Calculated properties

Mo1 Pt2 [Cmcm, No. 63], lead on the molybdenum site, substituted fraction x = 1/12
functional: HSE06
remark: doubtful: it includes the strain energy of another functional's geometry
substitution energy: 2.15 eV

Ba1 Cu1 Sn1(110) [C2/m, No. 12], d_slab = 8.3 Å
functional: HSE06
mean density of states in a window of roughly ±0.2 eV centred on EF: 0.597 states/eV per atom

Cl3 K2 Tl1 [Immm, No. 71], neutral chlorine vacancy (site 2 of 2), supercell size: 30 atoms
functional: LDA
net spin magnetization integrated over the cell: 1 μB
maximum local spin moment: 0.385 μB

Ge2 S4 Se1 Sn4 Te1 [Cm, No. 8]
functional: PBEsol
formation energy: -0.34 eV/atom

Hf2N2Se [Immm], (010) surface, 12.3 Å film
functional: PBEsol
valence band maximum below the vacuum level: 5.28 eV

thallium(I) oxide (Tl2O) [R-3m, No. 166], atomically thin sheet, 4 layers thick
functional: r²SCAN+rVV10
calculated bandgap energy: 1.03 eV

BaVF6 [R-3m], (11-20) surface, 7.4 Å film
functional: r²SCAN+rVV10
valence band maximum below the vacuum level: 6.38 eV

Al1 N3 Ti2 V2 [P63/mmc, No. 194]
functional: SG4
mean density of states in a window of roughly ±0.4 eV centred on EF: 0.543 states/eV per atom